First-principles data

Compound; Symmetry; Functional; Remark; Result
C24H10N2Na2O18Zn4; C2/m, monoclinic; r2SCAN+rVV10; -; "NN O–H separation 0.99 Å; NN C–H separation 1.08 Å; NN C–O separation 1.24 Å; NN C–N separation 1.33 Å; shortest C–C distance 1.39 Å; NN Zn–O separation 1.89 Å"
YTiAs; I4/mmm, tetragonal; DFT (r2SCAN); -; "plasma frequency 2.38 eV; Fermi velocity v_F (rms) 2.74 ×10⁵ m/s; ρλ 24.7 ×10⁻¹⁶ Ω m²; minimum plasma energy ħω_p 1.82 eV; Drude plasma energy (maximum over directions) 2.62 eV; best-axis ρλ 20.6 ×10⁻¹⁶ Ω m²"
EuPt4Ag; F-43m, cubic; DFT (r2SCAN); -; "plasma frequency 3.92 eV; Fermi velocity v_F (rms) 3.75 ×10⁵ m/s; ρλ 14.2 ×10⁻¹⁶ Ω m²; current spin polarization -23 %"
ScMgPdSn; F-43m, cubic; DFT (r2SCAN); metallic, and in good metals electrons carry most of the heat; "ratio of bulk to shear moduli (K/G) 5.47; compressional wave velocity 4.09 km/s; speed of sound (transverse waves) 1.57 km/s; mean acoustic wave velocity 1.78 km/s; Debye temperature (Θ_D) 197 K; minimum lattice thermal conductivity κ_min 0.56 W/m-K"
Sn6As2TeSe3; C2/m; r2SCAN+rVV10; -; "CIE 1976 lightness 87; redness (a*) -1; b* value 3; chroma C* 3"
nalipoite (NaLi2PO4); -; DFT (r2SCAN); -; "m*_DOS (electrons) 0.57 m_e; N_C (300 K) 1.1e+19 cm^-3; spacing of the two lowest CBs 1.00 eV; m_h* 5.8 m_e; valence band DOS mass 9.4 m_e; effective density of states in the valence band at 300 K 7.2e+20 cm^-3"
AgBiSbS4; Imma, orthorhombic; r2SCAN+rVV10; -; Fermi-level DOS including spin-orbit effects 0.41 per eV per atom
Cs2KBP2; C2/m; r2SCAN+rVV10; -; "n(Cs 5p) per atom summed over filled states 6.0; normalized first moment of the occupied Cs 5p projected density of states about the VBM -8.99 eV; n(K 3p) per atom summed over filled states 6.0; normalized first moment of the occupied K 3p projected density of states about the VBM -14.35 eV; n(B 2p) per atom summed over filled states 2.5; n(P 3p) per atom summed over filled states 4.2"